formula & system & method & remark & initial-state O 1s binding-energy shift (relative to its element's mean in the defect-free film) [eV] & initial-state O 1s binding-energy shift (relative to the same atom without the defect) [eV] \\
\hline
amorphous InGaZnO4 & O atom (bonded to 1 In, 1 Ga and 1 Zn; 3.41 Å from the defect) at an O vacancy (charge 0; the missing O was bonded to 1 In, 1 Ga and 1 Zn; nearest metals Zn at 1.7 Å, Ga at 1.7 Å, In at 2.5 Å, Ga at 2.6 Å and In at 2.9 Å) & r²SCAN & not checked against measurements; a learned potential made the glass; includes a lasting rearrangement of the glass; with the core hole its sign may differ & -0.60 & -0.32 \\